- W2Hf2S5Se3 (space group P3m1, No. 156): PBE+D3(BJ) theoretical density 7.701 g/cm3, average nearest-neighbour interatomic distance 2.518 Å, a-axis length 3.358 Å, cell parameter along the c axis 24.77 Å, mean Hf-site bond distance (CN = 6) 2.593 Å
- CuSnAlAs2 (space group Pmmm): PBE theoretical density 5.045 g/cm3, average nearest-neighbour interatomic distance 2.634 Å, a-axis length 3.727 Å, unit-cell edge length b 4.313 Å, cell parameter along the c axis 7.354 Å, mean Sn-site bond distance (CN = 8) 2.879 Å
- Pd2SiGe (space group Pmc2_1, No. 26): PBEsol theoretical density 8.571 g/cm3, average nearest-neighbour interatomic distance 2.451 Å, a-axis length 3.514 Å, unit-cell edge length b 6.154 Å, cell parameter along the c axis 5.618 Å, mean Pd-site bond distance (CN = 10) 2.685 Å
- Ag2S (space group Fm-3m): LDA theoretical density 7.550 g/cm3, average nearest-neighbour interatomic distance 2.606 Å, a-axis length 6.019 Å, mean Ag-site bond distance (CN = 4) 2.606 Å [observed: density 6.68 g/cm³ (high-argentite, I, cubic, 873 K, X-ray density), a = 6.269 Å (high argentite, cubic)]
- RuPdGe (space group P4/nmm, No. 129): PBEsol theoretical density 10.31 g/cm3, average nearest-neighbour interatomic distance 2.453 Å, a-axis length 3.802 Å, cell parameter along the c axis 6.238 Å, mean Ru-site bond distance (CN = 12) 2.695 Å
- CdLa2P2Te (space group P-6m2, No. 187): PBE theoretical density 4.612 g/cm3, average nearest-neighbour interatomic distance 2.736 Å, a-axis length 4.592 Å, cell parameter along the c axis 11.43 Å, mean Cd-site bond distance (CN = 2) 2.407 Å
- MgCuPCl (space group P4/mmm, No. 123): PBE theoretical density 3.607 g/cm3, average nearest-neighbour interatomic distance 2.444 Å, a-axis length 3.811 Å, cell parameter along the c axis 4.889 Å, mean Cl-site bond distance (CN = 6) 2.611 Å
- Pb4C3Ge (space group P6_3mc, No. 186): rev-vdW-DF2 theoretical density 8.864 g/cm3, average nearest-neighbour interatomic distance 2.368 Å, a-axis length 3.888 Å, cell parameter along the c axis 26.83 Å, Pb-site bond distance averaged over the first neighbor shell 2.349 Å
- MnCo (space group Amm2, No. 38): PBEsol theoretical density 9.399 g/cm3, average nearest-neighbour interatomic distance 2.406 Å, a-axis length 3.906 Å, unit-cell edge length b 2.442 Å, cell parameter along the c axis 4.218 Å, mean Co-site bond distance (CN = 12) 2.423 Å
- omega-hafnium: LDA theoretical density 14.37 g/cm3, a-axis length 4.854 Å, cell parameter along the c axis 3.033 Å [observed: Hf (hcp, P63/mmc): density 13.3 g/cm³ (298 K)]
- NbRu2IrO8 (space group Cmm2, No. 35): LDA theoretical density 8.062 g/cm3, average nearest-neighbour interatomic distance 1.945 Å, a-axis length 6.410 Å, unit-cell edge length b 6.537 Å, cell parameter along the c axis 6.049 Å, mean Nb-site bond distance (CN = 6) 1.984 Å
- titanium mononitride (TiN) (space group P6_3/mmc, No. 194): PBE theoretical density 5.176 g/cm3, average nearest-neighbour interatomic distance 2.151 Å, a-axis length 2.974 Å, cell parameter along the c axis 5.182 Å, mean Ti-site bond distance (CN = 6) 2.151 Å [observed: TiN (Fm-3m): density 5.43 g/cm³ (theoretical density)]
- Sr2InSbS6 (space group Pmm2): PBEsol theoretical density 3.880 g/cm3, average nearest-neighbour interatomic distance 2.554 Å, a-axis length 4.666 Å, unit-cell edge length b 8.587 Å, cell parameter along the c axis 6.452 Å, mean Sb-site bond distance (CN = 5) 2.443 Å
- FeNiB8 (space group C2/m, No. 12): PBEsol theoretical density 4.482 g/cm3, average nearest-neighbour interatomic distance 1.753 Å, a-axis length 6.971 Å, unit-cell edge length b 3.027 Å, cell parameter along the c axis 7.116 Å, conventional unit-cell parameter β 97.11 degrees
- Pd2Au3Ag2Si3 (space group P2/m): PBEsol theoretical density 11.15 g/cm3, average nearest-neighbour interatomic distance 2.538 Å, a-axis length 6.202 Å, unit-cell edge length b 2.828 Å, cell parameter along the c axis 9.837 Å, conventional unit-cell parameter β 107.6 degrees
- Cr4GaSiC2 (space group P-6m2, No. 187): PBEsol theoretical density 6.508 g/cm3, average nearest-neighbour interatomic distance 2.097 Å, a-axis length 2.837 Å, cell parameter along the c axis 12.07 Å, mean Si-site bond distance (CN = 12) 2.660 Å